First-principles data

According to GGA-PBE, PtPdNi2Si4 (space group Pm) (-1.2% biaxial strain in the (010) plane) has a maximum distance from Si to its first-shell neighbors of 2.642 Å and an out-of-plane strain ε<sub>⊥</sub> for the (010) orientation of 1.695 %. According to GGA-PBEsol, Ga<sub>2</sub>La (space group P6/mmm) (on the lattice of SrGa2) has an electronic density of states near the Fermi level (within about 0.2 eV) of 0.581 states/eV per atom and a ⟨v<sub>F</sub>⟩ of 4.778 10⁵ m/s. According to PET-OMat-S (machine-learned potential), Al<sub>5</sub>Rh<sub>4</sub>Ir (space group P4/m) (remark: without LO-TO splitting) has a highest phonon wavenumber at q = 0 (without LO–TO splitting) of 366 cm⁻¹. According to MACE-MPA-0 (machine-learned potential), TiZrHfN<sub>3</sub> (space group P3m1) (-0.8% biaxial strain in the (0001) plane) has an E(ε) − E(0) of 2.000 meV/atom and a half-trace of the in-plane stress tensor (compression negative) of -3.604 GPa. According to GGA-PBEsol, ordered Ba<sub>0.5</sub>Sr<sub>0.5</sub>HfO<sub>3</sub> (space group Fm-3m) has a polycrystalline Poisson's ratio ν (Hill average) of 0.244, a longitudinal wave velocity of the polycrystalline aggregate of 6.310 km/s, a speed of sound (shear waves, polycrystal) of 3.674 km/s and an elastic-constant Debye temperature T<sub>D</sub> of 503.4 K. At the CHGNet 0.3.0+D3(BJ) (machine-learned potential) level, Ga<sub>3</sub>In<sub>2</sub>AlAs<sub>6</sub> (space group P31m) (+3% shear strain between [11-20] and [0001]) shows an E(ε) − E(0) of 0.248 meV/atom and a τ<sub>shear</sub> of 0.159 GPa. At the GGA-PBEsol level, Ga<sub>2</sub>InAs<sub>2</sub>Sb (space group P3m1) (+4.5% biaxial strain in the (0001) plane) shows a cell volume per atom of 28.3 Å³ per atom. At the r²SCAN level, Ga<sub>7</sub>Cs (space group R-3m) (+1% uniaxial strain along [0001]) shows a computed band gap of 0.00 eV. At the GGA-PBEsol level, ordered Sn<sub>0.5</sub>Si<sub>0.5</sub>O<sub>2</sub> (space group C222<sub>1</sub>) shows an electron effective mass m* of 0.53 mₑ. At the r²SCAN level, B2 ZnTi (started as Pmma) shows an electronic density of states near the Fermi level (within about 0.4 eV) of 0.619 states/eV per atom, a G<sub>H</sub> of 54.89 GPa, a VRH-averaged elastic modulus E of 143.8 GPa, a stiffness matrix element C11 of 151.1 GPa, a stiffness matrix element C12 of 113.2 GPa and a stiffness matrix element C44 of 107.8 GPa. According to GGA-PBEsol, Sb4TeSe (space group P-3m1) (+2.25% uniaxial strain along [0001]) has a cell volume per atom of 29.0 Å³ per atom. According to LDA, NiAs-type nickel bismuthide (-1.6% biaxial strain in the (11-20) plane) has an electronic density of states near the Fermi level (within about 0.2 eV) of 0.641 states/eV per atom. According to GGA-PBEsol, NbTaAlYO<sub>8</sub> (space group P2) (+1% uniaxial strain along [010]) has a cell volume per atom of 11.4 Å³ per atom. According to r²SCAN, In<sub>2</sub>NP (space group Pmn2<sub>1</sub>) has a cell volume per atom of 20.1 Å³ per atom. According to GFN1-xTB (tight binding), α-Ga<sub>4</sub>GeO<sub>8</sub> (space group C2/m) (-1% biaxial strain in the (010) plane) has an E(ε) − E(0) of 1.412 meV/atom and a half-trace of the in-plane stress tensor (compression negative) of -1.952 GPa. At the GGA-PBEsol level, ZnMnO<sub>2</sub> (space group P3m1) (+0.8% uniaxial strain along [1-100]) (remark: not the ground state) shows an a of 3.316 Å, a c-axis lattice parameter of 10.60 Å, a mass per unit volume of 5.042 g/cm³, a mean nearest-neighbour distance of 2.006 Å, a minimum first-shell coordination distance d<sub>min</sub> of O of 1.985 Å and a maximum distance from O to its first-shell neighbors of 2.047 Å.